Relaxed structures from a DFT study of In on Zn's site next to Na on Zn's site in ZnO (P63mc)

They can include metastable forms, forms that only their symmetry keeps from distorting, and reference structures, such as a clean host or a free molecule. Many lattices were held, and may come from another functional. Learned potentials proposed many of the starting structures, and made any amorphous part.

A supercell with the defect (1 In, 1 Na, 36 O and 34 Zn atoms), relaxed in r2SCAN:
72
Lattice="1.6177 -8.4059 -5.2115 -1.6177 8.4059 -5.2115 9.7063 0 -5.2115" pbc="T T T"
O 8.095 -0.937 -13.684
Zn 9.698 -1.862 -13.028
Zn 8.075 0.914 -13.041
O 8.081 -4.679 -11.051
O 6.488 -1.85 -11.086
O 9.685 -1.885 -11.054
O 8.083 0.91 -11.079
O 6.489 3.742 -11.078
O 8.107 6.529 -11.06
O 4.841 0.942 -11.01
Zn 6.515 -3.676 -10.417
Zn 9.701 -3.749 -10.428
Zn 4.853 -0.952 -10.429
Zn 1.611 -0.931 -10.409
Zn 8.084 -0.931 -10.41
Zn 6.485 1.877 -10.427
Zn 4.882 4.648 -10.425
Zn 8.088 4.667 -10.419
Zn 3.234 1.884 -10.349
O 6.491 -3.793 -8.459
O 9.715 -3.732 -8.457
O 4.858 -1.178 -8.524
O -0.054 1.885 -8.455
O 6.676 1.974 -8.521
O 1.576 4.72 -8.463
O 4.869 4.682 -8.451
O 8.107 4.702 -8.452
O 8.087 -6.548 -8.437
O 3.215 -3.783 -8.44
O 8.097 -0.951 -8.441
O 1.614 -0.943 -8.437
O 3.084 1.969 -8.405
Zn 1.557 0.93 -7.882
Na 4.913 0.891 -7.925
Zn 3.213 3.813 -7.884
Zn 6.502 -7.487 -7.771
Zn 1.589 -4.691 -7.823
Zn 8.115 -4.684 -7.828
Zn 4.855 -4.624 -7.777
Zn 3.234 -1.891 -7.821
Zn 6.481 -1.908 -7.827
Zn 9.712 -1.875 -7.818
Zn 8.114 0.927 -7.83
Zn 0.002 3.74 -7.818
Zn 6.491 3.741 -7.825
Zn 4.867 6.545 -7.837
Zn 1.603 6.567 -7.826
O 1.531 0.891 -5.865
O 8.126 0.917 -5.852
O 3.226 3.849 -5.864
O 1.594 6.559 -5.864
O 3.246 -7.467 -5.806
O 1.612 -4.672 -5.847
O 4.855 -4.66 -5.818
O 3.23 -1.861 -5.837
O 6.498 -1.898 -5.847
O 0.01 3.729 -5.84
O 4.941 0.877 -5.72
In 3.242 1.875 -5.265
Zn 1.624 -6.529 -5.21
Zn 3.221 -3.735 -5.222
Zn 1.589 -0.992 -5.21
Zn 4.886 -1.001 -5.201
Zn 8.104 -0.947 -5.234
Zn -0.077 1.876 -5.195
Zn 6.542 1.863 -5.206
Zn 1.569 4.737 -5.186
O 1.607 -0.911 -3.246
O 4.853 -0.934 -3.218
O 0.05 1.857 -3.24
O 3.239 1.874 -3.175
Zn 1.609 0.92 -2.547

A supercell with the defect (1 In, 1 Na, 36 O and 34 Zn atoms), relaxed in HSE06:
72
Lattice="1.6177 -8.4059 -5.2115 -1.6177 8.4059 -5.2115 9.7063 0 -5.2115" pbc="T T T"
O 8.094 -0.937 -13.682
Zn 9.699 -1.862 -13.03
Zn 8.077 0.915 -13.04
O 8.081 -4.679 -11.05
O 6.487 -1.854 -11.083
O 9.686 -1.883 -11.054
O 8.085 0.912 -11.077
O 6.487 3.744 -11.075
O 8.104 6.531 -11.06
O 4.844 0.941 -11.015
Zn 6.512 -3.68 -10.419
Zn 9.701 -3.747 -10.43
Zn 4.853 -0.951 -10.427
Zn 1.611 -0.931 -10.411
Zn 8.083 -0.931 -10.413
Zn 3.235 1.882 -10.359
Zn 6.485 1.878 -10.425
Zn 4.881 4.653 -10.426
Zn 8.088 4.668 -10.421
O 6.491 -3.791 -8.459
O 9.714 -3.733 -8.457
O 4.858 -1.172 -8.521
O -0.051 1.882 -8.454
O 6.671 1.971 -8.519
O 1.58 4.716 -8.461
O 8.109 4.701 -8.452
O 8.089 -6.546 -8.433
O 3.217 -3.782 -8.442
O 1.613 -0.942 -8.437
O 8.097 -0.95 -8.442
O 3.086 1.965 -8.415
O 4.868 4.68 -8.45
Zn 1.563 0.931 -7.884
Na 4.91 0.893 -7.91
Zn 3.215 3.803 -7.886
Zn 6.503 -7.488 -7.776
Zn 1.593 -4.69 -7.823
Zn 8.114 -4.682 -7.827
Zn 4.855 -4.624 -7.779
Zn 3.235 -1.891 -7.824
Zn 6.48 -1.904 -7.829
Zn 9.711 -1.876 -7.821
Zn 8.113 0.929 -7.83
Zn 0.002 3.739 -7.821
Zn 6.493 3.739 -7.827
Zn 4.867 6.543 -7.836
Zn 1.603 6.563 -7.825
O 1.544 0.898 -5.861
O 3.226 3.833 -5.86
O 1.594 6.557 -5.862
O 3.244 -7.468 -5.81
O 1.612 -4.671 -5.846
O 4.856 -4.658 -5.82
O 3.23 -1.862 -5.836
O 6.495 -1.893 -5.846
O 8.122 0.919 -5.849
O 0.009 3.729 -5.841
O 4.929 0.884 -5.704
In 3.24 1.876 -5.256
Zn 1.623 -6.53 -5.212
Zn 3.223 -3.736 -5.221
Zn 1.59 -0.989 -5.213
Zn 4.883 -0.998 -5.2
Zn 8.102 -0.945 -5.234
Zn -0.073 1.876 -5.198
Zn 6.538 1.865 -5.203
Zn 1.571 4.733 -5.19
O 1.609 -0.914 -3.247
O 4.852 -0.936 -3.216
O 0.049 1.858 -3.24
O 3.237 1.874 -3.18
Zn 1.607 0.919 -2.551

A supercell with the defect (1 In, 1 Na, 36 O and 34 Zn atoms), relaxed in PBEsol:
72
Lattice="1.6177 -8.4059 -5.2115 -1.6177 8.4059 -5.2115 9.7063 0 -5.2115" pbc="T T T"
O 8.095 -0.938 -13.685
Zn 9.7 -1.859 -13.027
Zn 8.076 0.913 -13.039
O 8.083 -4.68 -11.053
O 6.49 -1.852 -11.085
O 9.686 -1.884 -11.055
O 8.083 0.91 -11.078
O 6.489 3.745 -11.076
O 8.105 6.531 -11.061
O 4.844 0.94 -11.01
Zn 6.516 -3.678 -10.417
Zn 9.702 -3.748 -10.428
Zn 4.854 -0.954 -10.428
Zn 1.61 -0.93 -10.408
Zn 8.085 -0.931 -10.409
Zn 3.232 1.885 -10.361
Zn 6.486 1.88 -10.427
Zn 4.882 4.652 -10.423
Zn 8.089 4.669 -10.418
O 6.493 -3.795 -8.461
O 9.714 -3.732 -8.458
O 4.858 -1.186 -8.525
O -0.056 1.885 -8.457
O 6.681 1.977 -8.523
O 1.576 4.719 -8.463
O 4.869 4.68 -8.45
O 8.11 4.704 -8.453
O 8.089 -6.547 -8.432
O 3.214 -3.786 -8.443
O 8.096 -0.95 -8.44
O 1.616 -0.941 -8.437
O 3.077 1.972 -8.421
Zn 1.559 0.933 -7.885
Na 4.91 0.891 -7.915
Zn 3.212 3.808 -7.886
Zn 6.504 -7.49 -7.771
Zn 1.589 -4.692 -7.822
Zn 8.117 -4.683 -7.825
Zn 4.855 -4.62 -7.779
Zn 3.234 -1.896 -7.823
Zn 6.482 -1.91 -7.828
Zn 9.712 -1.876 -7.819
Zn 8.115 0.928 -7.83
Zn 0.001 3.739 -7.82
Zn 6.495 3.742 -7.826
Zn 4.869 6.542 -7.835
Zn 1.602 6.565 -7.824
O 1.529 0.89 -5.869
O 8.122 0.918 -5.852
O 3.227 3.85 -5.867
O 1.593 6.56 -5.863
O 3.243 -7.468 -5.81
O 1.613 -4.672 -5.848
O 4.857 -4.657 -5.822
O 3.231 -1.863 -5.84
O 6.496 -1.894 -5.848
O 0.009 3.73 -5.843
O 4.94 0.877 -5.703
In 3.237 1.877 -5.252
Zn 1.622 -6.529 -5.211
Zn 3.223 -3.737 -5.22
Zn 1.592 -0.992 -5.212
Zn 4.883 -1.003 -5.195
Zn 8.103 -0.945 -5.233
Zn -0.076 1.878 -5.196
Zn 6.541 1.866 -5.198
Zn 1.568 4.736 -5.188
O 1.608 -0.914 -3.248
O 4.853 -0.938 -3.214
O 0.049 1.857 -3.242
O 3.238 1.874 -3.162
Zn 1.605 0.917 -2.549

A supercell with the defect (1 In, 1 Na, 36 O and 34 Zn atoms), relaxed in RPBE:
72
Lattice="1.6177 -8.4059 -5.2115 -1.6177 8.4059 -5.2115 9.7063 0 -5.2115" pbc="T T T"
O 8.096 -0.936 -13.689
Zn 9.697 -1.86 -13.026
Zn 8.072 0.914 -13.044
O 8.073 -4.681 -11.051
O 9.681 -1.886 -11.053
O 6.486 -1.845 -11.091
O 8.08 0.911 -11.081
O 6.492 3.741 -11.08
O 8.11 6.527 -11.061
O 4.837 0.946 -11.006
Zn 9.696 -3.752 -10.431
Zn 6.513 -3.669 -10.414
Zn 1.61 -0.928 -10.409
Zn 4.852 -0.949 -10.43
Zn 8.082 -0.929 -10.409
Zn 6.482 1.877 -10.427
Zn 4.883 4.646 -10.428
Zn 8.091 4.665 -10.419
Zn 3.238 1.885 -10.322
O 6.492 -3.797 -8.457
O 9.719 -3.732 -8.459
O 4.858 -1.173 -8.521
O -0.054 1.886 -8.455
O 6.666 1.967 -8.516
O 1.577 4.72 -8.467
O 4.869 4.682 -8.453
O 8.102 4.702 -8.451
O 8.083 -6.549 -8.441
O 3.211 -3.786 -8.433
O 8.095 -0.953 -8.439
O 1.615 -0.945 -8.435
O 3.105 1.958 -8.372
Zn 1.556 0.928 -7.881
Na 4.922 0.881 -7.924
Zn 3.214 3.817 -7.882
Zn 6.496 -7.483 -7.769
Zn 1.581 -4.695 -7.823
Zn 8.121 -4.685 -7.832
Zn 4.854 -4.627 -7.778
Zn 3.233 -1.892 -7.819
Zn 6.481 -1.91 -7.827
Zn 9.716 -1.876 -7.82
Zn 8.114 0.924 -7.83
Zn 0.006 3.74 -7.816
Zn 6.486 3.738 -7.823
Zn 4.866 6.548 -7.844
Zn 1.603 6.568 -7.829
O 1.524 0.888 -5.865
O 8.128 0.916 -5.852
O 3.225 3.86 -5.863
O 1.594 6.563 -5.867
O 3.255 -7.461 -5.8
O 1.61 -4.671 -5.848
O 4.856 -4.668 -5.815
O 3.229 -1.86 -5.837
O 6.497 -1.898 -5.847
O 0.015 3.728 -5.839
O 4.945 0.873 -5.742
In 3.244 1.877 -5.283
Zn 1.626 -6.528 -5.213
Zn 3.223 -3.737 -5.227
Zn 1.588 -0.992 -5.209
Zn 4.884 -1 -5.203
Zn 8.105 -0.949 -5.238
Zn -0.078 1.877 -5.192
Zn 6.54 1.862 -5.21
Zn 1.568 4.742 -5.179
O 1.607 -0.907 -3.245
O 4.851 -0.929 -3.221
O 0.052 1.852 -3.236
O 3.241 1.877 -3.187
Zn 1.619 0.925 -2.544
